Computed values

orthorhombic LuScAl2O6 in Pmn21, orthorhombic
functional: DFT-r2SCAN
formation enthalpy: -3.6 eV per atom

rhombohedral YSc7O4 in R3m, rhombohedral
functional: DFT-PBEsol
formation enthalpy: -2.0 eV per atom

orthorhombic Na3SnBi2 in Fmmm, orthorhombic
functional: r2SCAN+rVV10
formation enthalpy: -0.3 eV per atom

tetragonal CsSr2LaNi8P8 in P4/nmm, tetragonal
functional: DFT-r2SCAN
formation enthalpy: -0.8 eV per atom

tetragonal AgInS2 (silver indium disulfide) in P-4m2, tetragonal
functional: r2SCAN+rVV10
formation enthalpy: -0.5 eV per atom

hexagonal FeAl3N4 in P63mc, hexagonal
functional: DFT-PBEsol
formation enthalpy: -1.0 eV per atom

tetragonal Zn2AsI in I-42d, tetragonal
functional: HSE06+D3
formation enthalpy: -0.3 eV per atom

tetragonal Ca4YIr in I4/m, tetragonal
functional: DFT-r2SCAN
formation enthalpy: -0.3 eV per atom

monoclinic SiTe2O8 in C2, monoclinic
functional: DFT-HSE06
formation enthalpy: -1.4 eV per atom

CaCoTi2O6 in P42/nmc
functional: DFT-HSE06
formation enthalpy: -2.9 eV per atom

hexagonal W3Si4O8S6 in P-62m, hexagonal
functional: r2SCAN+rVV10
formation enthalpy: -2.1 eV per atom

monoclinic CdZnAs4 in Pc, monoclinic
functional: DFT-r2SCAN
formation enthalpy: -0.2 eV per atom

monoclinic Zn2HfSnN4 in Pc, monoclinic
functional: DFT-PBEsol
formation enthalpy: -0.5 eV per atom

MgIn3ON3 in Pmc21
functional: r2SCAN+rVV10
formation enthalpy: -0.7 eV per atom

monoclinic Na2CuAsSe2S2 in C2, monoclinic
functional: DFT-r2SCAN
formation enthalpy: -0.6 eV per atom

tetragonal Sc4O5 in I4/m, tetragonal
functional: DFT-PBEsol
formation enthalpy: -3.3 eV per atom